First-principles data

compound	symmetry	system	method	result
AgCu3Ga3 intermetallic	I4mm, tetragonal	-	MACE-MPA-0 (machine-learned potential)	frequency of the lowest Γ-point optical mode (negative values denote imaginary frequencies) 58.38 1/cm
C8H7NTe2	P21	-	r²SCAN+D4	E_form 0.12 eV/atom
discandium carbide (Sc2C)	P-3m1, trigonal	-1.5% (0001) biaxial strain	HSEsol	calculated bandgap energy 0.00 eV
V8Ta intermetallic	I4/mmm, tetragonal	-	PBEsol	volume 13.5 A^3/atom